According to HSE06 hybrid DFT, a (001)-cut slab of Mo (thickness: approx. 8 Å) has a density of electronic states g(E) within roughly 0.2 eV on either side of the Fermi level of 0.613 states/eV per atom.
According to r2SCAN+rVV10, a two-dimensional crystal of Hf2VSnSe8 (P2/m) (1L) (remark: not the ground state) has a density of electronic states g(E) within roughly 0.2 eV on either side of the Fermi level of 0.178 states/eV per atom, a spin polarisation near the Fermi level of 55.63 % and a largest local spin magnetic moment μ_spin of 1.287 μB.
At the DFT (PBEsol) level, the (110) surface plane of CoPt2Pd (P4/mmm) (thickness t = 7.6 Å) shows a density of electronic states g(E) within roughly 0.2 eV on either side of the Fermi level of 1.176 states/eV per atom, a spin polarisation near the Fermi level of -33.38 % and a largest local spin magnetic moment μ_spin of 2.063 μB.
According to optPBE-vdW, the (10-10) surface plane of MgSc2Hf (R-3m) (thickness t = 9.2 Å) has a density of electronic states g(E) within roughly 0.2 eV on either side of the Fermi level of 1.427 states/eV per atom.
According to DFT (PBEsol), the (10-10) surface plane of MgSc2B6 (P6/mmm) (thickness t = 14.0 Å) has a density of electronic states g(E) within roughly 0.2 eV on either side of the Fermi level of 0.237 states/eV per atom.
At the HSE06 hybrid DFT level, Y4PdAg2Ga (R-3m) shows a density of electronic states g(E) within roughly 0.2 eV on either side of the Fermi level of 0.571 states/eV per atom.
According to DFT (PBEsol), the (100) surface plane of EuIr2Si2 (I4/mmm) (thickness t = 4.1 Å) has a density of electronic states g(E) within roughly 0.2 eV on either side of the Fermi level of 1.182 states/eV per atom, a spin polarisation near the Fermi level of 55.78 % and a largest local spin magnetic moment μ_spin of 6.744 μB.
According to r2SCAN meta-GGA, PtCu4Ga (P-3m1) has a density of electronic states g(E) within roughly 0.2 eV on either side of the Fermi level of 0.317 states/eV per atom.
According to DFT-LDA, LaAl2Ge2 (P-3m1) has a density of electronic states g(E) within roughly 0.2 eV on either side of the Fermi level of 0.376 states/eV per atom.
According to DFT-LDA, the (110) surface of CaLa2Ni4Ga2 (C2/m) (7.6 Å film) has a density of electronic states g(E) within roughly 0.2 eV on either side of the Fermi level of 0.672 states/eV per atom.
According to HSE06 hybrid DFT, the (010) surface plane of Zr2CoS4 (Cm) (thickness t = 5.4 Å) has a density of electronic states g(E) within roughly 0.2 eV on either side of the Fermi level of 0.130 states/eV per atom, a spin polarisation near the Fermi level of -29.60 % and a largest local spin magnetic moment μ_spin of 2.030 μB.
According to rev-vdW-DF2, the (100) surface plane of HfPtPd2 (I4/mmm) (thickness t = 9.9 Å) has a density of electronic states g(E) within roughly 0.2 eV on either side of the Fermi level of 0.393 states/eV per atom.
At the DFT-LDA level, the (110) surface of RhNi3Si2 (Pmc21) (9.6 Å film) shows a density of electronic states g(E) within roughly 0.2 eV on either side of the Fermi level of 0.549 states/eV per atom.
According to WC, the (010) surface plane of Hf2O (Pnnm) (thickness t = 8.5 Å) has a density of electronic states g(E) within roughly 0.2 eV on either side of the Fermi level of 0.972 states/eV per atom.
At the r2SCAN+rVV10 level, ZrGaSe (P4/nmm) shows a density of electronic states g(E) within roughly 0.2 eV on either side of the Fermi level of 0.473 states/eV per atom.
According to r2SCAN meta-GGA, MoFe4 (I4/m) (remark: doubtful) has a density of electronic states g(E) within roughly 0.2 eV on either side of the Fermi level of 0.520 states/eV per atom, a spin polarisation near the Fermi level of 11.06 % and a largest local spin magnetic moment μ_spin of 2.453 μB.
At the DFT (PBEsol) level, the (11-20) surface plane of TiWN2 (P3m1) (thickness t = 7.6 Å) shows a density of electronic states g(E) within roughly 0.2 eV on either side of the Fermi level of 0.457 states/eV per atom.
According to DFT (PBEsol), Mn2FePtNi2 (P4mm) has a density of electronic states g(E) within roughly 0.2 eV on either side of the Fermi level of 0.750 states/eV per atom, a spin polarisation near the Fermi level of -39.95 %, a Hill shear modulus of 80.08 GPa, a Hill Young's modulus EH of 210.4 GPa, a C11 of 300.3 GPa and a C12 of 82.27 GPa.
At the r2SCAN+rVV10 level, the (001) surface plane of NiAl12 (Im-3) (thickness t = 7.5 Å) (remark: doubtful) shows a density of electronic states g(E) within roughly 0.2 eV on either side of the Fermi level of 0.361 states/eV per atom.
At the HSE06 hybrid DFT level, the (110) surface plane of Hf2FeCu (P4/mmm) (thickness t = 4.4 Å) shows a density of electronic states g(E) within roughly 0.2 eV on either side of the Fermi level of 0.510 states/eV per atom, a spin polarisation near the Fermi level of -2.99 % and a largest local spin magnetic moment μ_spin of 2.164 μB.
According to r2SCAN meta-GGA, the (001) surface plane of NbNi4 (Imma) (thickness t = 18.3 Å) has a density of electronic states g(E) within roughly 0.2 eV on either side of the Fermi level of 0.650 states/eV per atom.
At the DFT-LDA level, the (010) surface plane of ordered Hf0.5Ti0.5MoN2 (C2/m) (thickness t = 4.3 Å) shows a density of electronic states g(E) within roughly 0.2 eV on either side of the Fermi level of 0.652 states/eV per atom.
At the HSE12 level, the (10-10) surface plane of ScPtSn (P6_3mc) (thickness t = 7.8 Å) shows a density of electronic states g(E) within roughly 0.2 eV on either side of the Fermi level of 0.440 states/eV per atom.
According to r2SCAN meta-GGA, a (001)-cut slab of SrNi2Ga2 (with a thickness of about 9 Å, orientation given in the ordered crystal's own axes) has a density of electronic states g(E) within roughly 0.2 eV on either side of the Fermi level of 0.602 states/eV per atom.
According to r2SCAN+SOC, the (110) surface plane of Hf2Pd3Ag (P4mm) (thickness t = 7.3 Å) has a density of electronic states g(E) within roughly 0.2 eV on either side of the Fermi level of 0.513 states/eV per atom.
According to DFT (PBEsol), the (010) surface of MnFe2Co3 (Cmmm) (12.0 Å film) has a density of electronic states g(E) within roughly 0.2 eV on either side of the Fermi level of 1.155 states/eV per atom, a spin polarisation near the Fermi level of -23.92 % and a largest local spin magnetic moment μ_spin of 3.160 μB.
At the DFT (PBEsol) level, SrCaRhGa (R3m) shows a density of electronic states g(E) within roughly 0.2 eV on either side of the Fermi level of 0.736 states/eV per atom, a Hill shear modulus of 8.83 GPa, a Hill Young's modulus EH of 24.05 GPa, a C11 of 66.48 GPa, a C12 of 46.67 GPa and a C13 of 14.17 GPa.
At the DFT (PBEsol) level, the (11-20) surface of MgSc2O (R3m) (8.0 Å film) shows a density of electronic states g(E) within roughly 0.2 eV on either side of the Fermi level of 0.967 states/eV per atom.
At the mBEEF level, the (110) surface plane of MgTiZn2 (Fm-3m) (thickness t = 4.5 Å) shows a density of electronic states g(E) within roughly 0.2 eV on either side of the Fermi level of 0.986 states/eV per atom.
At the DFT-LDA level, the (010) surface plane of Ca3Ga4Al2 (C2/m) (thickness t = 4.4 Å) shows a density of electronic states g(E) within roughly 0.2 eV on either side of the Fermi level of 0.688 states/eV per atom.
According to WC, Hf3NbCN2 (Imm2) has a density of electronic states g(E) within roughly 0.2 eV on either side of the Fermi level of 0.438 states/eV per atom.
According to HSE06 hybrid DFT, the (10-10) surface plane of W2Co3Ni3 (R32) (thickness t = 9.7 Å) (remark: doubtful: the cells may be in different spin or electronic states, so their differences needn't come from the stated change) has a density of electronic states g(E) within roughly 0.2 eV on either side of the Fermi level of 0.442 states/eV per atom.